DFT results

Calculations on ordered Rb0.5Na0.5IO3 in Pm with DFT (PBEsol) yield a mean atomic volume of 17.5 Å^3/atom. Calculations on Zr2Cu4ZnAl in P-3m1 (same cell size and shape as Zr2Ni4ZnAl) with BEEF-vdW yield an electronic DOS in a window of about ±0.2 eV centered on the Fermi energy of 0.521 states/eV per atom. Calculations on CuAuIn4 in P4/mmm with LAK (remark: doubtful: it includes the strain energy of another functional's geometry) yield an E_f of -0.14 eV/atom. With hybrid DFT (HSE06), we obtain for Y2Zn4AlGa3 in C222 an electronic DOS in a window of about ±0.2 eV centered on the Fermi energy of 0.176 states/eV per atom. With MACE-MPA-0 (machine-learned potential), we obtain for Ba2Bi3 in Immm ((001) in-plane biaxial strain of +2%, no out-of-plane cell relaxation) a wavenumber of the lowest-lying optical phonon at the Brillouin zone centre (negative if imaginary) of 34.70 cm⁻¹. Calculations on Sn2MoSiO6 in R3 with optB86b-vdW (remark: doubtful: it includes the strain energy of another functional's geometry) yield an E_f of -1.94 eV/atom. With r2SCAN+rVV10, we obtain for GeSb2Se4 in R-3m a computed energy band gap of 0.28 eV. With MACE-MPA-0 (machine-learned potential), we obtain for SnZrGe2O7 in C2 a wavenumber of the lowest-lying optical phonon at the Brillouin zone centre (negative if imaginary) of -39.03 cm⁻¹. With DFT (PBEsol), we obtain for Sc2SnC in R-3m a mean atomic volume of 17.8 Å^3/atom. Calculations on Ba2CaGeTe4 in P2/m with DFT (r2SCAN) yield a computed lowest direct band-gap energy E_dir of 1.984 eV. Calculations on wolframite-type ScTaO4 in P2/c (-3% uniaxial strain along [010], other dimensions held) with evGW@r2SCAN yield a computed energy band gap of 6.88 eV. With DFT (PBEsol), we obtain for Cs2KLa3Te3Se3 in P1 a bulk modulus B of 29 GPa.